Computed values

| Formula | Space group | Case | Theory | Remark | Result |
|---|---|---|---|---|---|
| tetragonal vanadyl molybdate | P4/n | In dopant on a vanadium site, 1/4 substitution | TASK | - | net spin magnetisation per cell 2 Bohr magnetons; maximum site-projected spin moment 0.972 Bohr magnetons |
| orthorhombic Ag2BiInS4 | Pmn2_1 | Hg dopant on an In site, 1/4 substitution | DFT (PBEsol) | doubtful | net spin magnetisation per cell 0.420 Bohr magnetons; maximum site-projected spin moment 0.034 Bohr magnetons |
| orthorhombic BaIn2Te4 | Cccm | Sb dopant on a Te site (site 1 of 2), 1/16 substitution | DFT (r2SCAN) | - | net spin magnetisation per cell 1 Bohr magnetons; maximum site-projected spin moment 0.412 Bohr magnetons |
| InGaP2 | P3m1 | neutral P vacancy (next to 3 Ga and 1 In), 36-atom cell | DFT (LDA) | doubtful | net spin magnetisation per cell 0.240 Bohr magnetons; maximum site-projected spin moment 0.042 Bohr magnetons |
| rhombohedral Lu3AlO6 | R-3 | neutral vacant Al site (site 2 of 2), 40-atom simulation cell | DFT (r2SCAN) | - | net spin magnetisation per cell 3 Bohr magnetons; maximum site-projected spin moment 0.244 Bohr magnetons |
| cubic Fr2RbLuF6 | Fm-3m | O dopant on a F site, 1/18 substitution | r²SCAN+D3(BJ)-ATM | - | net spin magnetisation per cell 1 Bohr magnetons; maximum site-projected spin moment 0.869 Bohr magnetons |
| monoclinic RbK2TlCl4 | P2/m | S dopant on a Cl site (next to 3 K, 1 Rb and 2 Tl), 1/16 substitution | r²SCAN+rVV10 | - | net spin magnetisation per cell 1 Bohr magnetons; maximum site-projected spin moment 0.564 Bohr magnetons |
| zinc orthosilicate-II | - | vanadium dopant on a Si site, 1/4 substitution | DFT (r2SCAN) | - | net spin magnetisation per cell 1 Bohr magnetons; maximum site-projected spin moment 0.800 Bohr magnetons |
| cubic NaAg3TiTe4 | P-43m | Mg dopant on an Ag site, 1/12 substitution | AM05 | - | net spin magnetisation per cell 1 Bohr magnetons; maximum site-projected spin moment 0.495 Bohr magnetons |
| cubic Ba2PoMnO6 | Fm-3m | neutral antisite Mn on the Po sublattice, 40-atom simulation cell | PBEsol+SOC | not the ground state | net spin magnetisation per cell 15.03 Bohr magnetons; maximum site-projected spin moment 2.947 Bohr magnetons; magnitude of the largest atomic orbital magnetic moment 0.040 Bohr magnetons |
| tetragonal RuAl2 | I4/mmm | Pd dopant on an Al site, Pd doping level: 25% | SOGGA | doubtful | net spin magnetisation per cell 0.127 Bohr magnetons; maximum site-projected spin moment 0.056 Bohr magnetons |
| cubic Cs2PoI6 | Fm-3m | Ta dopant on a Po site, 1/4 substitution | hybrid DFT (HSE06) | - | net spin magnetisation per cell 1 Bohr magnetons; maximum site-projected spin moment 0.747 Bohr magnetons |
| tetragonal Ba2Ag2SeTeF2 | P4mm | neutral H interstitial defect, 32-atom simulation cell | DFT (PBEsol) | - | net spin magnetisation per cell 0.926 Bohr magnetons; maximum site-projected spin moment 0.183 Bohr magnetons |
| Cs8SeCl5Br2 | P2/m | far pair | DFT (PBEsol) | - | net spin magnetisation per cell 2 Bohr magnetons; maximum site-projected spin moment 0.843 Bohr magnetons; pair association energy (negative favors association) 0.003 eV |
| orthorhombic aluminium oxide | Pbcn | Te dopant on an Al site, Te doping level: 6.25% | DFT (PBEsol) | - | net spin magnetisation per cell 1 Bohr magnetons; maximum site-projected spin moment 0.215 Bohr magnetons |
| pseudobrookite magnesium dititanate | - | In dopant on a Mg site, 1/6 substitution | r²SCAN+rVV10 | - | net spin magnetisation per cell 1 Bohr magnetons; maximum site-projected spin moment 0.077 Bohr magnetons |
| triclinic LiHFeAsO5 | P-1 | P dopant on an O site (site 4 of 5), 1/20 substitution | BEEF-vdW | not the ground state | net spin magnetisation per cell 19 Bohr magnetons; maximum site-projected spin moment 4.062 Bohr magnetons |
| trigonal Ga3NPAs | P3m1 | neutral vacant P site (site 1 of 2), 48-atom simulation cell | DFT (r2SCAN) | doubtful: the moment doesn't fit the electron count, so bands are partly filled on this k-mesh | net spin magnetisation per cell 1.187 Bohr magnetons; maximum site-projected spin moment 0.121 Bohr magnetons |
| orthorhombic FrRbMnF5 | Pmmm | Cl dopant on a F site (5-fold site), 1/20 substitution | DFT (r2SCAN) | - | net spin magnetisation per cell 0.000 Bohr magnetons; maximum site-projected spin moment 3.401 Bohr magnetons |
| monoclinic Mg7ReC12 | Cm | distant pair | HISS | doubtful | net spin magnetisation per cell 0.500 Bohr magnetons; maximum site-projected spin moment 0.344 Bohr magnetons |
| monoclinic Y6ScAlN8 | P2/m | neutral vacant Y site (site 1 of 4), 32-atom simulation cell | DFT (r2SCAN) | doubtful: the moment doesn't fit the electron count, so bands are partly filled on this k-mesh | net spin magnetisation per cell 1.908 Bohr magnetons; maximum site-projected spin moment 0.368 Bohr magnetons |
| monoclinic NaCr5Se8 | C2/m | neutral vacant Se site (site 4 of 4), 28-atom simulation cell | DFT (PBEsol) | doubtful: it relaxed to a cell whose proportions differ from the given one's by over 8% | net spin magnetisation per cell 31.87 Bohr magnetons; maximum site-projected spin moment 3.294 Bohr magnetons |
| pyrite-type SiN2 | - | Ru dopant on a Si site, Ru doping level: 25% | r²SCAN+SOC | doubtful: the moment doesn't fit the electron count, so bands are partly filled on this k-mesh | net spin magnetisation per cell 1.859 Bohr magnetons; maximum site-projected spin moment 1.393 Bohr magnetons; magnitude of the largest atomic orbital magnetic moment 0.083 Bohr magnetons |
| kesterite copper zinc tin sulphide | - | Ru dopant on a Zn site, 1/5 substitution | BLYP | - | net spin magnetisation per cell 0.002 Bohr magnetons; maximum site-projected spin moment 0.001 Bohr magnetons |
| rhombohedral Ga3VO7 | R3m | Cd dopant on a Ga site, 1/9 substitution | DFT (r2SCAN) | - | net spin magnetisation per cell 0.999 Bohr magnetons; maximum site-projected spin moment 0.232 Bohr magnetons |
| orthorhombic Cs3AgF4 | Immm | neutral vacant Ag site, 32-atom simulation cell | r²SCAN+D3(BJ)-ATM | - | net spin magnetisation per cell 1 Bohr magnetons; maximum site-projected spin moment 0.461 Bohr magnetons |
| ilmenite-type zinc metasilicate | R-3 | Fe dopant on a Zn site, 1/8 substitution | PBEsol+SOC | - | net spin magnetisation per cell 3.998 Bohr magnetons; maximum site-projected spin moment 3.535 Bohr magnetons; magnitude of the largest atomic orbital magnetic moment 0.534 Bohr magnetons |
| Hf3Sn2S7Se3 | P3m1 | P substituting for Se (site 3 of 3), 1 in 9 | HSE06+D3(BJ) | doubtful: the k-mesh, or the interpolation on it, may be too coarse | net spin magnetisation per cell 0.000 Bohr magnetons; maximum site-projected spin moment 0.000 Bohr magnetons |
| orthorhombic Sc2InN3 | Pmmm | neutral interstitial N, 24-atom simulation cell | DFT (PBEsol) | doubtful: the moment doesn't fit the electron count, so bands are partly filled on this k-mesh | net spin magnetisation per cell 0.794 Bohr magnetons; maximum site-projected spin moment 0.133 Bohr magnetons |
| monoclinic Mg3MoN4 | C2/m | neutral vacant N site (site 2 of 3), 48-atom simulation cell | DFT (r2SCAN) | - | net spin magnetisation per cell 1 Bohr magnetons |
| α-quartz silicon(IV) oxide | - | Re dopant on a Si site, 1/9 substitution | DFT (PBEsol) | - | net spin magnetisation per cell 1 Bohr magnetons |
| monoclinic Al6P3AsSb2 | Pm | neutral vacant Sb site (site 2 of 2), 24-atom simulation cell | DFT (PBEsol) | doubtful: the moment doesn't fit the electron count, so bands are partly filled on this k-mesh | net spin magnetisation per cell 0.626 Bohr magnetons; maximum site-projected spin moment 0.029 Bohr magnetons |